Calculated properties

gaseous MoO2Cl(NEtMe), name: chloro(ethylmethylamido)dioxomolybdenum
functional: ωB97X-D3(BJ)
N-Mo-O angle: 108 degrees
O-Mo-O angle: 112 degrees

gaseous MoO2Cl(NEt2), name: chloro(diethylamido)dioxomolybdenum
functional: ωB97X-D3(BJ)
N-Mo-O angle: 108 degrees
O-Mo-O angle: 112 degrees